| Crystal | Case | Functional | Remark | d_O-Si [angstrom] | O(surface)-Mo(adsorbate) bond distance [angstrom] |
|---|---|---|---|---|---|
| hydroxylated α-cristobalite SiO₂(101) (single silanols, 4.9 OH/nm²) | surface O atom (bonded to Si, and to Mo of the adsorbate; 0.4 Å below the adsorbate-free surface's top heavy atom) beside the adsorbed product of the step O-MoCl4* + H2S → O-MoCl3(SH)* + HCl (earlier: MoCl5 binds at O-H and loses Cl as HCl), coverage = 0.61/nm2 | r2SCAN+rVV10 | the product may have lower forms | 1.67 | 1.81 |